Simulation summary

Q: What does DFT-r2SCAN give for TaMo<sub>3</sub>B<sub>2</sub>C<sub>2</sub> [Amm2]?
A: The energy of formation is -0.5 eV per atom.

Q: What does DFT-r2SCAN give for SrZn<sub>2</sub>As<sub>2</sub> (103) [Pnma]?
A: The surface energy is 0.7 J/m².

Task: estimate the revTPSS result for FeIr5 [Cmmm].
Answer: calculated band gap 0.0 eV

Q: What does DFT-HSE06 give for Na<sub>2</sub>RuONBr<sub>5</sub> [Pnma]?
A: The calculated band gap is 3.1 eV.